r²SCAN gives PtMoW$_{2}$Te$_{8}$ (#6) an electronic DOS in a window of about ±0.4 eV centered on the Fermi energy of 0.435 states/eV per atom.
PBEsol predicts that ordered Nb$_{0.5}$Ta$_{0.5}$Al$_{3}$ (#65) has an electronic DOS in a window of about ±0.4 eV centered on the Fermi energy of 0.179 states/eV per atom.